Computed values

According to DD-PBE0, an iodine substitutional on selenium in La2OSeF2 (#166) (1 of 6 replaced) (remark: doubtful: a hybrid seldom loses a moment, so this one has probably kept a false state from its start) has a calculated width of the largest electronic gap close to EF of 3.240 eV, a calculated ε(lowest unoccupied) − ε(highest occupied) of 0.000 eV, a net magnetic moment of the simulation cell (spin only) of 0.000 μ_B and a largest on-site spin moment of 0.000 μ_B. According to r2SCANh, a neutral Al vacancy in GaAlS3 (Pnma) (40-atom cell) (remark: doubtful: the cell, or its vacuum, may be too small for this result) has a calculated width of the largest electronic gap close to EF of 2.901 eV, a calculated ε(lowest unoccupied) − ε(highest occupied) of 0.269 eV, a net magnetic moment of the simulation cell (spin only) of 1 μ_B and a largest on-site spin moment of 0.181 μ_B. Experiment gives undoped CdP2 (phase not stated) a band gap of 2.02 eV. At the PBEsol level, a zinc substitutional on cadmium in alpha-CdP2 (1 of 8 replaced) (remark: doubtful: the k-points may have missed a band edge, or a crossing of bands) shows a calculated width of the largest electronic gap close to EF of 1.401 eV and a calculated ε(lowest unoccupied) − ε(highest occupied) of 1.401 eV. According to LDA, an aluminum substitutional on carbon in CsCOF3 (#14) (12.5% Al doping) has a calculated width of the largest electronic gap close to EF of 5.433 eV and a calculated ε(lowest unoccupied) − ε(highest occupied) of 0.049 eV. At the HISS level, a neutral bromine interstitial in KNaTeBr6 (#149) (supercell of 27 atoms) (remark: doubtful) shows a calculated width of the largest electronic gap close to EF of 2.428 eV. At the HISS level, a neutral Se vacancy (site 3 of 3) in a sheet of In3GaSe3S (32-atom cell) shows a calculated width of the largest electronic gap close to EF of 1.931 eV and a calculated ε(lowest unoccupied) − ε(highest occupied) of 1.931 eV. When undoped MgSiO3 (enstatite, Pbca) is measured, the band gap is 8.8 eV (300 K, normal-incidence specular reflectance). At the HSE06 level, a carbon substitutional on silicon in MgSiO3 post-perovskite (#63) (1 of 6 replaced) shows a calculated width of the largest electronic gap close to EF of 5.728 eV and a calculated ε(lowest unoccupied) − ε(highest occupied) of 5.728 eV. According to HSE06, a neutral gallium interstitial in Ba2GaAsO (#2) (supercell of 30 atoms) has a calculated width of the largest electronic gap close to EF of 0.488 eV and a calculated ε(lowest unoccupied) − ε(highest occupied) of 0.000 eV.